DFT results

r2SCAN gives Co4Ga3Ge [P4/mmm] (-0.5% strain applied along the [110] axis) a mean transverse strain of 0.163 %.